Calculated properties

At the r2SCAN level, Pd11Zr9 (space group I4/m, tetragonal) shows a DOS at the Fermi level of 0.70 per eV per atom.
At the r2SCAN+rVV10 level, PtBa4 (space group Cmce, orthorhombic) shows a DOS at the Fermi level of 0.55 per eV per atom.
At the r2SCAN level, Rh3Te2 (space group Ibam, orthorhombic) shows a DOS at the Fermi level of 0.67 per eV per atom.
According to r2SCAN, Pt5Mn (space group P4/mmm, tetragonal) has a DOS at the Fermi level of 1.13 per eV per atom.
According to r2SCAN, HgBa (space group Pm-3m, cubic) has a DOS at the Fermi level of 0.69 per eV per atom.
According to r2SCAN, InZn2Pd8 (space group Immm, orthorhombic) has a DOS at the Fermi level of 0.44 per eV per atom.
At the r2SCAN level, In6Ir5 (space group Immm, orthorhombic) shows a DOS at the Fermi level of 0.33 per eV per atom.
At the r2SCAN+rVV10 level, SrCuBi (space group P63/mmc) shows a DOS at the Fermi level of 0.012 per eV per atom.
At the r2SCAN level, Zn15Co2Sc2 (space group R-3m, rhombohedral) shows a DOS at the Fermi level of 0.32 per eV per atom.
According to r2SCAN+rVV10, PaPo2 (space group Immm) has a DOS at the Fermi level of 0.51 per eV per atom.
According to r2SCAN, PtCaP (space group I41md, tetragonal) has a DOS at the Fermi level of 0.35 per eV per atom.
At the r2SCAN level, Sr3Au11 (space group Immm) shows a DOS at the Fermi level of 0.24 per eV per atom.
At the r2SCAN level, V2TaSb (space group P42/mmc, tetragonal) shows a DOS at the Fermi level of 0.35 per eV per atom.
At the r2SCAN level, Sr2MgPd2Al (space group Ibam) shows a DOS at the Fermi level of 0.53 per eV per atom.
According to r2SCAN, Sc3Ni8Rh (space group R3m) has a DOS at the Fermi level of 0.82 per eV per atom.
At the r2SCAN level, VTiSb (space group Pmmn, orthorhombic) shows a DOS at the Fermi level of 0.41 per eV per atom.
According to r2SCAN, ScPTe (space group Pnma, orthorhombic) has a DOS at the Fermi level of 0.052 per eV per atom.
According to r2SCAN, Ga2Sr2Ge3 (space group Cmcm, orthorhombic) has a DOS at the Fermi level of 0.34 per eV per atom.
At the r2SCAN level, Ga6V5Nb (space group P2/m, monoclinic) shows a DOS at the Fermi level of 0.51 per eV per atom.
According to r2SCAN, MgZn4Al2 (space group I4/mmm) has a DOS at the Fermi level of 0.27 per eV per atom.
According to r2SCAN, CuSc2Si2 (space group C2/m, monoclinic) has a DOS at the Fermi level of 0.55 per eV per atom.
According to r2SCAN, Sn2Rh3Hf2 (space group R3m, rhombohedral) has a DOS at the Fermi level of 0.46 per eV per atom.
At the r2SCAN level, VAlEu3S7 (space group P63, hexagonal) shows a DOS at the Fermi level of 1.00 per eV per atom.
According to r2SCAN, Sc4BSe3 (space group Cmmm, orthorhombic) has a DOS at the Fermi level of 0.28 per eV per atom.
According to r2SCAN, Al10Fe2Ca (space group Cmcm, orthorhombic) has a DOS at the Fermi level of 0.20 per eV per atom.
According to r2SCAN, YCo3H2 (space group R-3m) has a DOS at the Fermi level of 0.27 per eV per atom.
According to r2SCAN, ZnAg2Sr8 (space group Cm, monoclinic) has a DOS at the Fermi level of 0.70 per eV per atom.
At the r2SCAN level, InCoLa5 (space group P4/mmm, tetragonal) shows a DOS at the Fermi level of 1.18 per eV per atom.
According to r2SCAN, Ni2B (dinickel boride) (space group Pnma, orthorhombic) has a DOS at the Fermi level of 0.56 per eV per atom.
According to r2SCAN, Th3P4-type La3S4 has a DOS at the Fermi level of 0.94 per eV per atom.
According to r2SCAN, CoSc2Si2 (space group Pbam, orthorhombic) has a DOS at the Fermi level of 0.50 per eV per atom.
According to r2SCAN, AlZnAg2Sr (space group Imm2, orthorhombic) has a DOS at the Fermi level of 0.38 per eV per atom.